First-principles data

## Fe2Pd5Pt [I4/mmm, #139]
PBEsol results
energy of mixing from FePd3 and FePt3 in the Pm-3m structure: -7.498 meV/atom
highest zone-centre vibration of the computed cell: 260.9 cm⁻¹